First-principles data

Q: What does PBEsol ΔSCF on r²SCAN+rVV10 geometries give for a Cl atom (bonded to In; one of 3 alike) of intact adsorbed InCl3 on β-Si3N4(0001) with 6.0 NH2 and 6.0 NH per nm² (coverage 0.67 per nm²) (remark: its lab check passed, but had no case like this)?
A: The core-level Cl 2p3/2 binding energy (from the vacuum level of the adsorbate-free surface, calibrated to one measured line) is 202.93 eV.

Q: What does r²SCAN ΔSCF on r²SCAN+rVV10 geometries give for a Cl atom (bonded to Al; one of 3 alike) of intact adsorbed AlCl3 on Ru(0001) fully covered with fcc-site H (coverage 0.99 per nm²) (remark: its lab check passed, but had no case like this)?
A: The core-level Cl 2p3/2 binding energy (from the Fermi level, calibrated to one measured line) is 197.88 eV.

Q: What does PBEsol ΔSCF on r²SCAN+rVV10 geometries give for a Cl atom (bonded to Si of the surface; one of 2 alike) of reacted WOCl4 (split into Cl2OW (on Si) and 2 × Cl (on Si)) on bare Si(100), with buckled dimers (p(2×2)) (coverage 0.85 per nm²) (remark: its lab check passed, but had no case like this; other products may be lower)?
A: The core-level Cl 2p3/2 binding energy (from the vacuum level of the adsorbate-free surface, calibrated to one measured line) is 203.99 eV.

Task: estimate the r²SCAN ΔSCF on r²SCAN+rVV10 geometries result for a Cl atom (in Cl3Si; bonded to Si, and to Ti of the surface; one of 2 alike) of reacted SiCl4 (split into Cl3Si (on Si and Ti) and Cl (on Ti)) on clean C54 TiSi2(001) surface (coverage 0.64 per nm²) (remark: its lab check passed, but had no case like this; the thin slab distorts; the surface is metastable, as it has a lower form; other products may be lower).
Answer: core-level Cl 2p3/2 binding energy (from the Fermi level, calibrated to one measured line) 200.20 eV

Q: What does r²SCAN ΔSCF on r²SCAN+rVV10 geometries give for a Cl atom (bonded to Mo, and to 2 Ni of the surface) of intact adsorbed MoCl5 on clean NiSi(010) surface (indexed in Pnma with b as the shortest axis) (coverage 0.89 per nm²) (remark: its lab check passed, but had no case like this; the thin slab distorts; the surface is metastable, as it has a lower form; partly dissociated, with a bond stretched by over 18%; at best metastable, as a reacted form is lower)?
A: The core-level Cl 2p3/2 binding energy (from the Fermi level, calibrated to one measured line) is 198.16 eV.

Q: What does r²SCAN ΔSCF on r²SCAN+rVV10 geometries give for a Cl atom (bonded to Al of the surface; one of 2 alike) of reacted SnCl4 (split into Cl3Sn (on Al and Ni) and Cl (on Al and Ni)) on clean NiAl(110) surface (coverage 1.08 per nm²) (remark: its lab check passed, but had no case like this; other products may be lower)?
A: The core-level Cl 2p3/2 binding energy (from the Fermi level, calibrated to one measured line) is 198.09 eV.

Q: What does HSE06 ΔSCF on r²SCAN+rVV10 geometries give for a Cl atom (bonded to Al of the surface) of reacted AlMe2Cl (split into C2H6Al (on Al and O) and Cl (on Al)) on bare, unpassivated amorphous Al2O3 (coverage 0.90 per nm²) (remark: its lab check passed, but had no case like this; one small patch, and a learned potential made the glass; other products may be lower)?
A: The core-level Cl 2p3/2 binding energy (from the vacuum level of the adsorbate-free surface, calibrated to one measured line) is 204.31 eV.

Q: What does r²SCAN ΔSCF on r²SCAN+rVV10 geometries give for a Cl atom (in Cl3W; bonded to W, and to W of the surface) of reacted WCl5 (split into Cl3W (on W) and 2 × Cl (on W)) on adsorbate-free W (110) facet (coverage 0.88 per nm²) (remark: its lab check passed, but had no case like this; other products may be lower)?
A: The core-level Cl 2p3/2 binding energy (from the Fermi level, calibrated to one measured line) is 199.05 eV.